First-principles data

tetragonal ZnBeGe2N4 (space group I-4) / HSE06 hybrid DFT / calculated electronic band gap: 3.8 eV
monoclinic SrAgO2 (space group C2/m) / r2SCAN meta-GGA / calculated electronic band gap: 0.8 eV
HgGa4As4S (space group R3m) / r2SCAN+rVV10 / density ρ: 5.85 g/cm³ / formation energy with respect to competing phases: 16 meV atom⁻¹ / atomization energy per atom: 3.22 eV per atom
half-Heusler HfIrSb (space group F-43m) / r2SCAN meta-GGA / calculated Eg (direct): 1.32 eV